Simulation summary

compound & system & theory & remark & +3/+2 transition energy with respect to the valence-band top of monoclinic HfO$_{2}$ [eV] \\
\hline
(V_O + N) near the interface of amorphous SiO$_{2}$ with overlying monoclinic HfO$_{2}$(001) & distance from interface 1 into the amorphous SiO$_{2}$: 0.6 Å & DFT-HSE06 & one site in one model; includes a wider rearrangement of the stack; its depth differs with its charge; this method missed its lab check & 1.32 \\